Simulation summary

crystal; space group; functional; calculated smallest valence-to-conduction band gap at the same k-point [eV]
InGaAl₃As₅; Cm; MS1; 1.553